Calculated properties

According to DFT (r2SCAN), cubic Cd$_3$GeN in Pm-3m (constrained to the Mg$_3$GeN lattice) has a mean nearest-neighbour distance of 2.294 Å and a mean bond length between the Cd site and its 2 nearest neighbours of 2.118 Å.